Fe2P-type Pd₂Si, +1.5% uniaxial strain along [11-20] by LDA -> density of states within about 0.2 eV of the Fermi energy 0.199 states/eV per atom, elastic strain energy 1.007 meV atom⁻¹, uniaxial normal stress (compression negative) 1.532 GPa
CaFeSb2O6 (space group R3) by LDA -> atomic volume 12.8 Å^3/atom